Simulation summary

## VPtAl2 (P4/mmm)
HISS results
remark: without LO-TO splitting
top optical phonon: 390 cm-1

## delafossite AgAlO$_{2}$ (R-3m, no. 166), +0.75% equibiaxial strain in (10-10)
DFT-r2SCAN results
strain normal to the (10-10) plane: -0.363 %

## Ba4AgZn (P4/mmm)
DFT-PBEsol results
remark: without LO-TO splitting
top optical phonon: 108 cm-1

## monoclinic Al$_{4}$AsSbBi$_{2}$ (P2/m, no. 10)
r2SCAN+SOC results
remark: doubtful: it includes the strain energy of another functional's geometry
energy of formation: 0.1 eV/atom

## orthorhombic TaZr$_{2}$W$_{2}$Mo (Amm2, no. 38)
DFT-HSE06 results
density of states within about 0.2 eV of the Fermi level: 0.762 states/eV per atom

## LiIn3 (I4/mmm)
DFT-r2SCAN results
energy of formation: -0.2 eV/atom

## W2SO5 (P4mm), +1.5% biaxial strain in the (110) plane, other dimensions held
PBE0 results
computed smallest direct gap: 2.583 eV

## monoclinic Au$_{4}$AgIn (C2/m, no. 12)
DFT-PBEsol results
elastic Debye temperature: 144.4 K